DFT results

[HSE06] stannite Cu2ZnSiTe4, N_Te center: transition level above valence band (0/-1) = 0.04 eV, transition level below conduction band (0/-1) = 1.10 eV
[r²SCAN with HSE06 band edges] tetragonal Cd5 O1 S4 in I-4m2, no. 119, N_O center: transition level above valence band (0/-1) = 1.58 eV, transition level below conduction band (0/-1) = 0.16 eV
[r2SCAN] orthorhombic Be2 S3 Zn1 (100) surface in Fdd2, no. 43, outermost layer S, subsurface ZnBe2S, from the bulk band edges: ionization potential = 6.53 eV
[r2SCAN] hexagonal Ge3 La1 Ta1 (0001) surface in P63/mmc, no. 194, outermost layer a half layer of Ta, subsurface LaGe3: outer atoms move out from slab middle (Ta) = -0.26 Å
[r²SCAN+rVV10] 1T-CoTe2 (0001) surface, outermost layer Te, subsurface Co: cleavage energy = 43.3 meV/Å², tensile surface stress averaged over directions = 1.2 N/m
[r²SCAN with HSE06 band edges] ilmenite-type ZnGeO3, Ge_Zn center, in the growth that favours it most: formation energy with Fermi level at valence band top (charge +2) = -5.23 eV, formation energy with Fermi level at valence band top (charge 0) = 2.22 eV
[r2SCAN] zinc-blende GaAs, (N_As + N_As) complex (remark: at or just beyond a band edge in HSE06): transition level above valence band (0/-2) = 1.20 eV
[r2SCAN] triclinic Zn3(HPO4)(SeO3)2·H2O (011) surface in P-1, no. 2, outermost layer ZnHSe, subsurface O, from the bulk band edges: electron affinity = 2.05 eV
[r2SCAN] orthorhombic CaNbO3 (100) surface, outermost layer 2 O, subsurface Ca: work function = 2.90 eV
[r2SCAN] GexPt1−xO2 (x = 0.5) in P42/mnm, no. 136, chemically disordered alloy (remark: The cell didn't keep the structure that is given, since the atoms of one kind of site moved 0.14 Å together, so its values are those of a distorted form): volume = 10.1 Å³ per atom
[r²SCAN with HSE06 band edges] triclinic Ag2 Ga1 S4 Y1 in P1, no. 1, V_Ag center, site 1a at 0.22 0.94 0.44 (remark: further charges may be stable): unpaired electrons (charge 0) = 1, unpaired electrons (charge -1) = 0.00
[r2SCAN] monoclinic Ba2 F4 O3 W1 (010) surface in Cc, no. 9, outermost layer BaO, subsurface F: outer atoms move out from slab middle (Ba) = -0.18 Å, outer atoms move out from slab middle (O) = 0.02 Å
[HSE06] trigonal Ca1 Cr1 O6 Te1 (0001) surface in P-31c, no. 163, outermost layer a half layer of Ca, subsurface 3 O, from the bulk band edges: ionization potential = 5.95 eV
[r2SCAN] BaNiIn in C2/m, (20-1) surface, ending in Ba over In: work function = 2.07 eV
[r2SCAN] rhombohedral Co1 Ni4 (0001) surface in R-3m, no. 166, outermost layer Ni, subsurface Ni and Co: outer atoms move out from slab middle (Ni) = -0.02 Å
[HSE06] 4H-SiC, Zn_i migration, neutral: migration barrier (within the (0 0 1) plane) = 0.85 eV
[r²SCAN+rVV10] orthorhombic Ba1 Te2 (210) surface in Pnma, no. 62, outermost layer Ba, subsurface 2 Te: surface energy = 0.52 J/m²
[r2SCAN] tetragonal Ca1 Cu3 Y2 (100) surface in P4/mmm, no. 123, outermost layer a half layer of Cu, subsurface CaY2: tensile surface stress averaged over directions = 0.5 N/m
[HSE06] orthorhombic Dy2 O1 S2 in Pnma, no. 62, V_Dy center, site 4c at 0.16 0.25 0.76 (remark: 4f levels left out): transition level above valence band (+3/+1) = 0.52 eV, transition level below conduction band (+3/+1) = 2.61 eV, transition level above valence band (+1/-3) = 1.24 eV, transition level below conduction band (+1/-3) = 1.89 eV
[r²SCAN with HSE06 band edges] orthorhombic O5 Pd1 Sr2 Zn1 in Cmc21, no. 36, V_Zn center: transition level above valence band (-1/-2) = 1.75 eV, transition level below conduction band (-1/-2) = 0.17 eV
[r²SCAN with HSE06 band edges] KSi2P3 in C2/c, P on Si's site, site 8f at 0.22 0.44 0.63: transition level above valence band (+1/0) = 1.60 eV, transition level below conduction band (+1/0) = 0.08 eV
[HSE06] molybdenite (MoS2) in P63/mmc, no. 194, (Nb_Mo + O_S) complex: net spin moment (charge -1) = 0 μB
[r2SCAN] rutile GeO2, N_i migration, -1 charge state: migration barrier (in all three dimensions) = 2.11 eV
[r²SCAN with HSE06 band edges] Zn2VN3 in Cmc21, Ho on Zn's site (remark: further charges may be stable; 4f levels left out): transition level above valence band (+1/0) = 2.30 eV, transition level below conduction band (+1/0) = 0.04 eV